Crystal, Symmetry, Method, Remark, Self-trapping energy for holes [eV]
orthorhombic potassium copper vanadium sulfide (KCu2VS4), Ama2, r²SCAN, no self-trapped carrier was found, 0.00
perovskite SrHfS3, Pnma, r²SCAN, no self-trapped carrier was found, 0.00
cubic indium aluminum phosphide (In3AlP4), P-43m, r²SCAN, no self-trapped carrier was found, 0.00
Ga2SbP, I-42d, r²SCAN, no self-trapped carrier was found, 0.00
stannite Cu2ZnGeS4, I-42m, r²SCAN, no self-trapped carrier was found, 0.00
tetragonal barium gallium aluminum selenide (BaGaAlSe4), P4/nbm, r²SCAN+rVV10, no self-trapped carrier was found, 0.00
ZnAl2GeN4, Pmn21, r²SCAN, no self-trapped carrier was found, 0.00
orthorhombic magnesium phosphide (MgP2), Pna21, r²SCAN, no self-trapped carrier was found, 0.00
Ag3AsS4, Pmn21, r²SCAN, no self-trapped carrier was found, 0.00